We ran rev-vdW-DF2 on the reaction N2O* → N2* + O* on Ru(0001) precovered with 9.8 CO per nm² (1.02 nm² cell) and found that its N-O distance in the transition state (breaking bond) is 1.59 Å, its magnitude of the transition state's imaginary frequency (rigid slab) is 581 cm-1, its net Bader charge on the adsorbate in the transition state is -0.83 e and its zero-point correction to the forward barrier is -0.11 eV.
We ran r²SCAN+rVV10 on a freestanding Hf0.5Zr0.5O2 membrane with (100) faces and 6 cation layers, derived from the antipolar orthorhombic Pbca polymorph (uncapped, strained +1.5% along both in-plane axes, Hf and Zr each occupying every other cation plane, face indexed on a 10.0 × 5.2 × 5.1 Å lattice) (remark: not checked against measurements; it may have no barrier to the lower form; only metastable) and found that its surface stress along the cell's 5.14 Å edge (positive if tensile) is -2.80 N/m, its surface stress perpendicular to the cell's 5.14 Å edge (positive if tensile) is 0.05 N/m and its magnitude of the shear surface stress along the cell's 5.14 Å edge is 0.00 N/m.
When W diffusion along the Σ9 (221)[1-10] symmetric tilt grain boundary in bcc Mo is calculated with DFT-PBEsol (remark: the same calculation in r2SCAN missed its lab check), the energy of the substitutional W above the most stable state of W there is 0.00 eV, the energy of the pair of substitutional W and a vacancy on Mo sites above the most stable state of W there is 0.64 eV and the energy of the W interstitial or interstitialcy above the most stable state of W there is 0.72 eV.
When O-substituted BAs (F-43m, As-site dopant fraction 3.12%, dopant concentration 1.1×10²¹ cm⁻³) (periodically repeated neutral impurities of C2v symmetry, r2SCAN lattice of the pure host, spin-orbit coupling not included) is calculated with DFT-r2SCAN (remark: not checked against measurements; another form is close in energy, and other methods may prefer it), the calculated mean energy of the lowest majority-spin impurity band in the gap (above the valence band edge) is 0.21 eV, the calculated bottom of the lowest majority-spin impurity band in the gap (above the valence band edge) is 0.05 eV, the calculated top of the lowest majority-spin impurity band in the gap (above the valence band edge) is 0.34 eV, the filling of the lowest majority-spin impurity band in the gap is 100 %, the share on O of the lowest majority-spin impurity band in the gap is 6 % and the share on O's neighbors of the lowest majority-spin impurity band in the gap is 44 %.
When W at the Hf position adjacent to Zr at the Hf position in monoclinic HfO2 (charge 0, spin 1, about C1 symmetry, nucleus: O with 1 W at 2.13 Å and 3 Hf at 2.14 to 2.25 Å, 2.13 Å from the atom with the most spin) is calculated with r²SCAN on HSE06 geometries, the quadrupole coupling eQVzz/h of ¹⁷O is -2.00 MHz and the net spin on the atom (in its Voronoi cell) is 0.059 electrons.
We ran DFT-HSE06 on Pt migration by the interstitial mechanism in α-quartz GeO2 [P3121] (path: the lowest for long-range travel along one line, charge 0) (remark: a rival form or path lies close; not checked against measurements) and found that its migration volume (positive if pressure raises the barrier) is 0.7 Å³, its slope of the migration barrier with tensile biaxial strain in the (001) plane is -31 meV/%, its slope of the migration barrier with tensile strain under uniaxial stress along [100] (minimum over orientations) is -20 meV/% and its slope of the migration barrier with tensile strain under uniaxial stress along [100] (maximum over orientations) is 4 meV/%.
We ran optB88-vdW//rev-vdW-DF2 on the reaction SiH3CH3* → CH3* + SiH3* on Co/Si-terminated CoSi(100) precovered with 8.5 Cl per nm² (1.17 nm² cell) (remark: the same calculation in rev-vdW-DF2 missed its lab check on clean surfaces' barriers; the surface itself rearranges; the saddle has no imaginary mode on a rigid slab; the layer rearranges into a higher form than its reference, and a lower one may exist) and found that its activation barrier from the adsorbed reactant is 3.28 eV and its reverse activation barrier from the separately adsorbed products is 1.73 eV.
We ran transition-state theory on rev-vdW-DF2//r²SCAN+rVV10 on the ligand transfer F* + SnCl4 → Cl* + SnFCl3, which hands Cl to a top La atom (originally bonded to 9 F) on LaF3(0001) (A = 1.33 nm² per surface cell) (remark: r2SCAN+rVV10 missed its lab check on barriers; a lower path may exist; the products lie above the transition state) and found that its log10 of the rate of crossing the barrier in s⁻¹ (from the gas at 1 Torr, per free site, 150 °C) is -2.2, its log10 of the rate of crossing the barrier in s⁻¹ (from the gas at 1 Torr, per free site, 250 °C) is -1.8, its log10 of the rate of crossing the barrier in s⁻¹ (from the gas at 1 Torr, per free site, 350 °C) is -1.5, its log10 of the rate constant of crossing the barrier in s⁻¹ (from the adsorbed state, 150 °C) is -0.5, its log10 of the rate constant of crossing the barrier in s⁻¹ (from the adsorbed state, 250 °C) is 1.9 and its log10 of the rate constant of crossing the barrier in s⁻¹ (from the adsorbed state, 350 °C) is 3.5.